First-principles data

Crystal & Space group & Case & Method & Band gap of the bands used, in HSE06 with spin-orbit coupling [eV] \\
\hline
In2SeS2 & I41md & - & r²SCAN's bands fitted to HSE06's (with spin-orbit coupling) & 2.64 \\
Pt4Ge3SiTe4 & R3 & temperature: 300, bands: hse06, carriers: holes, doping: 19 & r²SCAN's bands fitted to HSE06's (with spin-orbit coupling) & 0.58 \\